crystal  system  method  remark  transition-state energy referenced to the vapor-phase reactant [eV]
elementary step MoO₂I₂* + * → MoOI₂* + O* on Mo(111)  -  r²SCAN+rVV10//rev-vdW-DF2  the same calculation in rev-vdW-DF2 missed its lab check; it probably has a faster way to split  -7.33
dissociation of adsorbed cyclo[C(CH₃)CH₂CH₂CH₂CH] into cyclo[C(CH₃)CH₂CH₂CHCH]* and H* on Ru(0001)  -  RPBE//rev-vdW-DF2  -  0.51
elementary step SiHF₃* + * → SiHF₂* + F* on C54-TiSi₂(111) with Si termination  -  RPBE//rev-vdW-DF2  a lower path, on which other bonds change too, may exist  1.51
surface dissociation step SiHCl₃* + * → SiCl₃* + H* on Co/Si-terminated CoSi(100)  -  rev-vdW-DF2  this method missed its lab check; it probably has a faster way to split; an earlier saddle may be higher; further bonds break past the saddle  -1.18
RhCl(PF₃)₂(a) → Rh(PF₃)₂(a) + Cl(a) on the Rh(111) surface with a preadsorbed chlorine density of 6.4 atoms/nm²  supercell area of 1.57 nm²  optB88-vdW//rev-vdW-DF2  the same calculation in rev-vdW-DF2 missed its lab check on clean surfaces' barriers; any barrier to entering the layer is left out  -1.70
Mo(PF₃)₆* → Mo(PF₃)₅* + PF₃* on the Si-terminated (101̄1) surface of hexagonal MoSi₂  -  RPBE//rev-vdW-DF2  -  1.82
SiI₄* ⟶ SiI₃* + I* at the Si-terminated (011) facet of IrSi (lattice constants b < a < c)  -  rev-vdW-DF2  this method missed its lab check; it probably has a faster way to split; an earlier saddle may be higher; a reactant or product has no intact minimum  -1.32
the reaction SiCl3CH3* → CH3* + SiCl3* on Ir(111)  -  RPBE//rev-vdW-DF2  only an estimate, as no saddle converged  1.56
reaction Ni(iPr-amd)2* → Ni(CH3CH(CH3)NC(CH2)NCH(CH3)CH3)(iPr-amd)* + H* on Ni/Si-terminated NiSi(111) precovered with 2.6 H per nm²  1.54 nm² cell, iPr-amd: N,N'-diisopropylacetamidinate  RPBE//rev-vdW-DF2  the layer rearranges into a higher form than its reference, and a lower one may exist  1.76
Co(CO)₃(NO)(ads) → Co(CO)₃(ads) + NO(ads) on CoSi₂(111) with Si termination  -  RPBE//rev-vdW-DF2  the path may rise further; only an estimate, as no saddle converged  1.01
the reaction Al(hfac)I2* → Al(hfac)I* + I* on Al-terminated θ-CuAl2(001)  hfac: hexafluoroacetylacetonate  r²SCAN+rVV10//rev-vdW-DF2  the same calculation in rev-vdW-DF2 missed its lab check; an earlier saddle may be higher; the top lies below the separated reactants or products  -3.18
dissociation of adsorbed cyclo[CH(CH₃)CH₂CH₂CH₂CH₂] into cyclo[C(CH₃)CH₂CH₂CH₂CH₂]* and H* on Al/Sc-terminated Al₃Sc(111)  -  RPBE//rev-vdW-DF2  -  1.79